We ran HSE06 on r2SCAN geometries on an O atom (bonded to 2 In and 2 Zn; to 1 In and 2 Zn without the defect; 3.98 Å from the defect) at interstitial H (charge +1; as a hydroxyl; nearest metals In at 2.5 Å, In at 2.6 Å, In at 2.7 Å, In at 2.7 Å and In at 3.0 Å) in amorphous In-Ga-Zn oxide (In:Ga:Zn = 5:1:3) (remark: such values missed their lab check; a learned potential made the glass) and found that its C_Q(¹⁷O) is -4.36 MHz. When an O atom (bonded to 1 In, 2 Ga and 1 Zn; 2.18 Å from the defect) at an O vacancy (charge +2; the missing O was bonded to 1 In, 1 Ga and 2 Zn; nearest metals Zn at 1.8 Å, Zn at 1.8 Å, Ga at 2.7 Å, In at 3.0 Å and Zn at 3.0 Å) in amorphous InGaZnO₄ generated with a cooling rate of 3 K/ps is calculated with r2SCAN meta-GGA (remark: such values missed their lab check; a learned potential made the glass; includes a lasting rearrangement of the glass), the C_Q(¹⁷O) is -3.16 MHz and the quadrupolar asymmetry is 0.88.